First-principles data

[LDA] CNNb2 (space group R-3m), neutral V_N, 28-site supercell: density of states within about 0.4 eV of the Fermi energy = 0.341 states/eV per atom
[LDA] Ga3H2P3 (space group R3m), 2D sheet, thickness 1 layer (remark: doubtful): E_vac − E_CBM = 2.3 eV
[optB86b-vdW] WMoTe4 (space group Pmn21), sheet, 2 layers (remark: doubtful): E_vac − E_F = 4.6 eV
[LDA] InSb, (110) surface, film thickness 18.2 Å: E_surf = 0.5 J/m2
[LDA] NTe2TiZr (space group R3m), 2D sheet, thickness 1 layer: density of states within about 0.2 eV of the Fermi energy = 0.405 states/eV per atom
[PBE] NiTi2 (space group Fm-3m), (111) surface, film thickness 10.0 Å: E_vac − E_F = 2.3 eV
[PBE] As2BaPd2 (space group P2/m), neutral Ba_i, 30-site supercell: density of states within about 0.4 eV of the Fermi energy = 0.404 states/eV per atom
[PBE] rhombohedral FLaO, (11-20) surface, film thickness 8.0 Å: IP = 4.8 eV
[PBE] VTaSe4 (space group P-6m2), neutral Se vacancy (next to 3 V), 24-atom cell, from the pure elements (remark: doubtful: it includes the strain energy of another functional's geometry): E_form = 1.8 eV
[PBE] WO3 (space group P4/nmm): E_form = -2.1 eV atom⁻¹; vs measured: WO3 (monoclinic, P21/c): formation enthalpy -842.7 kJ/mol (298 K)
[RPBE] FeRu3 (space group P63/mmc), (0001) surface, film thickness 10.4 Å (remark: doubtful): E_vac − E_F = 4.6 eV
[BLYP] InLiO (space group P4/mmm), neutral In_Li, 24-atom supercell, -1.5% in-plane biaxial strain, (001)-oriented in the ordered crystal's frame: density of states within about 0.4 eV of the Fermi energy = 0.154 states/eV per atom
[PBE+D3(BJ)] TaW2MoS8 (space group P-6m2), N substituting for S (site 4 of 4), 1 in 24: length of lattice vector a = 3.181 Å, lattice parameter c = 24.15 Å, average bond length at the dopant site (3 nearest neighbors) = 2.023 Å, change in average atomic volume = -0.378 %
[PBE] ordered GaP0.8As0.2 (space group R3m), (11-20) surface, film thickness 5.9 Å: calculated minimum vertical band gap = 0.652 eV; vs measured: GaP0.8As0.2 (alloy, F-43m): smallest direct gap 2.44 eV (polycrystal, 1e+17 carriers per cm³, 300 K, electroreflectance)
[PBE] 4H-Ag, (0001) surface, film thickness 16.7 Å: nearest-neighbor distance averaged over all atoms = 2.922 Å, slab thickness between the outermost nuclei = 14.46 Å, shortest interatomic contact = 2.922 Å
[PBEsol] Bi2I2SSe (space group Pmc21) (remark: doubtful: the cell and its end members may not have kept one structure): energy of mixing ΔE_mix (reference states: BiSI and BiSeI, both in space group Pnma) = 3.345 meV atom⁻¹
[PBEsol] CaF2 (space group Fm-3m), (111) surface, 12.5 Å film: nearest-neighbor distance averaged over all atoms = 2.341 Å, slab thickness between the outermost nuclei = 10.99 Å, shortest interatomic contact = 2.335 Å
[PBE] 4H-Ge (space group P63/mmc), (0001) surface, 13.4 Å film, hydrogen-capped: slab thickness between the outermost non-H nuclei = 10.72 Å, shortest distance between non-H atoms = 2.479 Å
[PBEsol] Co4Fe (space group C2/m): shortest interatomic contact = 2.429 Å
[HSEsol] ScSbSe2Te (space group R3m), sheet, 1 layer: calculated minimum vertical band gap = 1.771 eV
[PBE] ferruccite (BF4Na) (space group Cmcm), (001) surface, film thickness 6.9 Å: E_vac − E_CBM = 1.4 eV
[PBEsol] BiSbSeTe2, sheet (remark: doubtful): E_vac − E_CBM = 4.9 eV
[PET-OMat-S (machine-learned potential)] GaSb (space group I-4m2), (100) surface, film thickness 10.9 Å: E_surf = 0.2 J/m2
[PBE] B2 AlNi (space group Pm-3m), (110) surface, film thickness 8.2 Å: nearest-neighbor distance averaged over all atoms = 2.454 Å, slab thickness between the outermost nuclei = 6.261 Å, shortest interatomic contact = 2.410 Å